Calculated properties

Compound	System	Method	Remark	ΔH_diss(298 K) of the bond [kJ/mol]
gas-phase reaction Ca(guan)2 → Ca(guan) + guan	guan: N,N'-diisopropyl-2-dimethylamidoguanidinato	r²SCAN-D4//PBE0-D3(BJ)	not checked against measurements	397.4